Simulation summary

According to PBEsol, tetragonal YScCr$_2$O$_8$ (1 0 0) (No. 119) (t$_{film}$ = 10.4 Å) has a calculated band gap of 0.00 eV.